1. LuTi₇Co₈ (Cmmm), intermediate pair: SevenNet-l3i5 (machine-learned potential) energy change ΔE on forming the pair from isolated defects -0.177 eV
2. Rh₆Sn₆SbS₅ (P1̄), intermediate pair: HSE06 hybrid DFT (remark: doubtful: it includes the strain energy of another functional's geometry) energy change ΔE on forming the pair from isolated defects 0.170 eV
3. Ta6S11Br (P31m), middle pair: r²SCAN+D3(BJ)-ATM (remark: doubtful: the cells may differ in a second way, such as a distortion that only some of them made, so their differences needn't come from the stated change) energy change ΔE on forming the pair from isolated defects -0.273 eV
4. In₅GaAl₃As₉ (P1), two dopants in close proximity: GGA-PBEsol energy change ΔE on forming the pair from isolated defects -0.001 eV